Calculated properties

zirconium silicate (I4_1/amd), C-on-O substitution (C_O)
functional: r2SCAN with HSE06 band edges
remark: the host's gap may be too narrow
E(0/+1) - E_VBM: 2.76 eV
donor ionization energy (0/+1): 3.69 eV
acceptor ionization energy (-1/0): 3.47 eV
E_CBM - E(-1/0): 2.98 eV
E(-2/-1) - E_VBM: 4.39 eV
E_CBM - E(-2/-1): 2.06 eV

substitutional Ca on the W site in freestanding 2H-WSe2 monolayer
functional: r2SCAN+rVV10
remark: such values missed their lab check
E(-2/-1) - E_VBM: 1.73 eV
E_CBM - E(-2/-1): -0.03 eV
Fermi-level position of the -1/-2 charge-state transition, with the vacuum level as zero: -3.62 eV

silicon carbodiimide nitride (Aea2), Pt at an interstitial site (Pt_i)
functional: HSE06
remark: a lower state may be missing; spin-orbit coupling matters here, and is left out; less sure for a partly filled d or f shell; a charge may not be stable; the host's gap may be too narrow; this method missed its lab check
acceptor ionization energy (-1/0): 3.77 eV
E_CBM - E(-1/0): 2.01 eV
E(-2/-1) - E_VBM: 3.83 eV
E_CBM - E(-2/-1): 1.95 eV

MgZn3Se4 (P-43m), As-on-Zn substitution (As_Zn), an ordered alloy
functional: G₀W₀@r2SCAN + r2SCAN relaxation energies
remark: a charge may not be stable; the host's gap may be too narrow; not converged with the cell's size; not checked against measurements
E(+1/+2) - E_VBM: 0.38 eV

an extra W atom in hydrogenated amorphous silicon carbide (SiC:H) with 42% H, mean over cells' lowest sites
functional: r2SCAN+rVV10 on r2SCAN geometries
remark: not checked against measurements; the glass is a bond-switching model; charge or spin leaves the guest in some cells; inside a band
E(+2/+3) - E_VBM: -0.94 eV

1T-HfS2 (P-3m1), Ir on Hf's site
functional: r2SCAN+rVV10 with HSE06 band edges + a polaron self-interaction correction
remark: spin-orbit coupling matters here, and is left out; less sure for a partly filled d or f shell; may be too deep
acceptor ionization energy (-1/0): 0.37 eV
E_CBM - E(-1/0): 1.49 eV

β-silicon carbide, Mo-on-Si substitution (Mo_Si), net spin 1 μB at charge +1 and 2 μB at charge 0
functional: HISS
remark: this method missed its lab check
E(0/+1) - E_VBM: 1.39 eV
donor ionization energy (0/+1): 1.36 eV

Ni interstitial in a-GeS2, mean over cells' lowest sites
functional: r²SCAN
remark: not checked against measurements; a learned potential made the glass; the guest binds to a flaw of the glass in some cells; charge or spin leaves the guest in some cells
E(0/+1) - E_VBM: 0.24 eV

tetragonal lead titanate, Au-on-Ti substitution (Au_Ti)
functional: DD-RSH-CAM
remark: spin-orbit coupling matters here, and is left out; less sure for a partly filled d or f shell
acceptor ionization energy (-1/0): 0.53 eV
E_CBM - E(-1/0): 3.33 eV
E(-3/-1) - E_VBM: 1.25 eV
E_CBM - E(-3/-1): 2.61 eV

monoclinic ZrO2 (P21/c), Pb on Zr's site, net spin 1 μB at charge -1 and 0 μB at charge -2
functional: HSE06
remark: one charge is never the lowest (negative U)
E(-2/-1) - E_VBM: 2.87 eV
E_CBM - E(-2/-1): 2.42 eV

GaAlSb2 (P-4m2), Ge on Al's site, an ordered alloy
functional: HSE06 + a hydrogenic model with r2SCAN's band mass
remark: spin-orbit coupling matters here, and is left out; not converged with the cell's size; this method missed its lab check
E(0/+1) - E_VBM: 1.08 eV
donor ionization energy (0/+1): 0.01 eV

β-silicon nitride, complex formed by a B-on-Si substitution and antisite Si on the N sublattice (B_Si–Si_N), on the N site with 3 Si neighbours at a mean 1.73 Å, net spin 0 μB at charge 0 and 1 μB at charge -1
functional: DD-r2SCAN
remark: the same atoms are lower as another defect; one charge is never the lowest (negative U)
acceptor ionization energy (-1/0): 4.74 eV
E_CBM - E(-1/0): 2.21 eV